Ru2LaSi2 [I4/mmm], Ga-on-Si substitution (Ga_Si), 1 in 10 by r2SCAN → density of states within about 0.4 eV of the Fermi energy 0.449 states/eV per atom
VWNb2O8 [P2/m] by PBE (remark: doubtful: the cell's symmetry or starting geometry may have kept it from a lower structure) → density of states within about 0.4 eV of the Fermi energy 0.469 states/eV per atom, spin polarisation of the electronic states near the Fermi level 28.43 %, largest on-site spin moment 1.355 μB
FeI2 [P-3m1], Ga-on-Fe substitution (Ga_Fe), 1 in 8 by rev-vdW-DF2 → density of states within about 0.4 eV of the Fermi energy 0.932 states/eV per atom, spin polarisation of the electronic states near the Fermi level -13.37 %, total magnetization of the cell 4.47 μB, largest on-site spin moment 3.340 μB
Ir2Si3 [P-3m1], Ga-on-Si substitution (Ga_Si) (6-fold site), 1 in 18 by PBE → density of states within about 0.4 eV of the Fermi energy 0.213 states/eV per atom
Al8Mn4Zr [I4/mmm] by LDA → density of states within about 0.4 eV of the Fermi energy 0.676 states/eV per atom
YCuAs2 [P4/nmm] by r2SCAN (remark: doubtful) → density of states within about 0.4 eV of the Fermi energy 0.224 states/eV per atom
HgAc4LiGe2 [R-3m], Mg-on-Hg substitution (Mg_Hg), 1 in 4 by r2SCAN → density of states within about 0.4 eV of the Fermi energy 0.799 states/eV per atom
B2 AlIr, Si-on-Al substitution (Si_Al), 1 in 16 by LAK (remark: doubtful) → density of states within about 0.4 eV of the Fermi energy 0.302 states/eV per atom
Mn4SbAs3 [P-6m2] by PBEsol → density of states within about 0.4 eV of the Fermi energy 0.707 states/eV per atom, spin polarisation of the electronic states near the Fermi level -15.46 %, largest on-site spin moment 3.016 μB
Si4CGe3 [Amm2], neutral H in an interstitial position (H_i), 32-atom cell by LDA → density of states within about 0.4 eV of the Fermi energy 0.131 states/eV per atom
TaNbVN3 [P3] by PBEsol → density of states within about 0.4 eV of the Fermi energy 0.210 states/eV per atom
Li3Au [Fm-3m], Pt-on-Au substitution (Pt_Au), 1 in 8 by PW91 → density of states within about 0.4 eV of the Fermi energy 0.318 states/eV per atom
NiPd2IrGe2 [P4/nmm], In-on-Pd substitution (In_Pd) (9-fold site), 25% In by LDA (VWN) → density of states within about 0.4 eV of the Fermi energy 0.353 states/eV per atom
AlZn [R-3m] by optB86b-vdW (remark: doubtful: the k-mesh, or the interpolation on it, may be too coarse) → density of states within about 0.4 eV of the Fermi energy 0.320 states/eV per atom
Co2NiSi6 [P-3m1], In substituting for Si (next to 1 Co and 3 Ni), 4.17% In by PBE → density of states within about 0.4 eV of the Fermi energy 0.267 states/eV per atom
CoNi3 [I4/mmm] by PBEsol → density of states within about 0.4 eV of the Fermi energy 1.320 states/eV per atom, spin polarisation of the electronic states near the Fermi level -65.95 %, largest on-site spin moment 1.703 μB [experiment: CoNi3 (Fm-3m): ordered moment 1.9 μB (for Co, neutron diffraction)]
Ga2NP [P3m1], S-on-N substitution (S_N), 1 in 9 by PBE → density of states within about 0.4 eV of the Fermi energy 0.060 states/eV per atom
Hf3ZrTeS4Se3 [Cm] by PBE+D3(BJ) (remark: doubtful) → density of states within about 0.4 eV of the Fermi energy 0.120 states/eV per atom
Nb2W2SSe7 [P3m1], neutral Nb vacancy (site 1 of 2), 48-atom cell by r2SCAN → density of states within about 0.4 eV of the Fermi energy 0.299 states/eV per atom
Sn3NbS8, nanosheet by PBEsol (remark: doubtful) → density of states within about 0.4 eV of the Fermi energy 0.267 states/eV per atom
BaTiGe [P4/nmm], In substituting for Ge, under -1.6% of biaxial strain in the (001) plane, 12.5% In by PBEsol → density of states within about 0.4 eV of the Fermi energy 1.276 states/eV per atom
pyrite-type PdSe2 by r2SCAN → density of states within about 0.4 eV of the Fermi energy 0.541 states/eV per atom
Pt2Si3 [P6_3/mmc], neutral missing Pt atom (v_Pt), 30-atom cell by r2SCAN → density of states within about 0.4 eV of the Fermi energy 0.226 states/eV per atom
WZrS2 [Pmm2] by GFN1-xTB (tight binding) (remark: doubtful: it relaxed to a cell whose proportions differ from the given one's by over 8%) → density of states within about 0.4 eV of the Fermi energy 0.922 states/eV per atom